First-principles data

Q: What does r2SCAN give for orthorhombic Pd4P (No. 65)?
A: The volume is 15 Å³/atom.